Computed values

With HSE06 (partly with r2SCAN force constants) + T-matrix and Boltzmann transport, we obtain for a B dopant on a Mg site (B_Mg) in magnesium oxide (charge state -1, off-center B, free-carrier scattering neglected, defect concentration 1×10²⁰ cm⁻³, 300 K, RTA) (remark: the same calculation in r2SCAN missed its lab check on dopants that give free carriers; the defect's scattering is probably a little low) a phonon frequency at 50% cumulative lattice thermal conductivity of 5.6 THz and a phonon MFP Λ at κ_cum/κL = 50% of 25 nm.
Calculations on the gas-phase reaction Al(CH3CH(CH2)CH3)2(iPr-amd) → Al(CH3CH(CH2)CH3)(iPr-amd) + CH3CH(CH2)CH3 (iPr-amd: N,N'-diisopropylacetamidinate) with a collision-limit estimate on PBE0-D3(BJ) with Lindemann falloff (remark: not checked against measurements) yield a log10 of the upper limit to the rate constant in s⁻¹ at 300 °C in 100 Pa of N2 of -8.6.
With r2SCAN on r2SCAN+rVV10 geometries, we obtain for reacted trisilylamine (split into H3NSi3 (on Ir) and 6 × H (on Ir)) on clean (111) surface of iridium (surface coverage 0.98 nm⁻²) (remark: other products may be lower) an electron work function (EWF) with adsorbate of 4.64 eV.
With r2SCAN, we obtain for SnO2 (P42/mnm) heavily doped with As to 1.1×10²¹ cm⁻³ (4.17% substitution of Sn) (neutral dopants on a regular lattice, r2SCAN cell of the dopant-free crystal, SOC off) (remark: not checked against measurements) an unfolded spectral weight at the Fermi level of 67 %, a fraction of the band's weight on arsenic at the Fermi surface of 14 % and a host band weight on the substitution site before doping (at the Fermi surface) of 2.2 %.
With ωB97M-V/SMD//B3LYP-D4 with no outer waters, we obtain for the aqueous half-reaction [RuO2F2(OH)]⁻ + H2O + 2 H⁺ + 2 e⁻ ⇌ [RuF2(OH)3(H2O)]⁻ (remark: this method missed its lab check; the method's mean absolute error on like measurements is 0.49 V) a standard potential E° vs. SHE of 1.26 V.
With r2SCAN, we obtain for substitutional C at the O site in amorphous Al2O3 between two Mo(110) electrodes (at interface 1, in the electrode monolayer next to the oxide, with 1 Al–defect and 3 Mo–defect bonds, 8.9×10¹³ cm⁻²) (remark: one site in one model; the defect moves or rebonds away from this site; another form of the defect shifts it differently; only its sign was checked against measurements) a Δφbn (positive if EWF rises) of 0.04 eV.
Calculations on the gas-phase reaction Ta(NtBu)(NMe2)3 → Ta(NtBu)H(NMe2)2 + MeN=CH2 with PBE0-D3(BJ) yield an absolute value of the TS imaginary frequency of 195 cm^-1, a TS C-H bond distance (cleaving bond) of 1.827 Å, a TS Ta-N bond distance (cleaving bond) of 2.492 Å and a r‡(Ta···H), forming of 1.862 Å.
With r2SCAN ΔSCF on r2SCAN+rVV10 geometries, we obtain for an In atom (in C2H6In; bonded to 2 C, and to F of the surface) of reacted InMe3 (split into C2H6FIn (with F from the slab, with no bond to the surface) and CH3 (on Si)) on Si(100)-(2×1), with one F on each dimer atom (coverage 0.85 per nm²) (remark: not checked against measurements; other products may be lower) a XPS chemical shift of In 3d5/2 referenced to In bound to 3 C in gaseous In(CH3)3 of 0.69 eV, an initial-state part of the In 3d5/2 shift (relative to In bonded to 3 C in gaseous InMe3) of 1.85 eV and a final-state (screening) part of the In 3d5/2 shift (relative to In bonded to 3 C in gaseous InMe3) of -1.16 eV.